Computed values

According to HSE06, one added water molecule (whole or as two hydroxyls) in amorphous InGaZnO4 of low density (5.24 g/cm³) (at a site beside a void where it rests at charge 0 as two hydroxyls, with O bonded to Zn at 2.11 Å, In at 2.19 Å, Zn at 2.23 Å, and O bonded to Zn at 1.95 Å, Zn at 1.95 Å, Fermi level at the conduction band minimum, against water vapour) (remark: a learned potential made the glass; not checked against measurements, and a related check on crystals missed; without dispersion; one site in one model) has a formation energy (charge 0) of -0.99 eV. According to optB88-vdW//rev-vdW-DF2, CCHCHCHCHC* on Ru(10-15) (remark: the same calculation in rev-vdW-DF2 missed its lab check) has a formation energy (against CH4(g) and H2(g)) of 4.47 eV. At the r2SCAN+rVV10//rev-vdW-DF2 level, NH adsorbed on Mo(110) precovered with 12.5 NH per nm² (1.12 nm² cell) (remark: the same calculation in rev-vdW-DF2 missed its lab check on clean surfaces; the layer rearranges into a higher form than its reference, and a lower one may exist) shows a formation energy (against NH3(g) and H2(g)) of -0.57 eV and a change in adsorption energy from the clean surface (positive if weaker) of 0.95 eV.